* Al2Hf6Ni (space group P-62m, hexagonal): HSE06 hybrid DFT average volume per atom 19.7 Å³/atom
* Ga2AlP2Sb (space group I-4m2), at 1.5 GPa: PBEsol+D3(BJ) average volume per atom 22.1 Å³/atom
* MoTa (space group Cmmm, orthorhombic): DFT-LDA average volume per atom 16.0 Å³/atom
* AgPd2Zn (space group P4/mmm, tetragonal): HSE03 average volume per atom 15.3 Å³/atom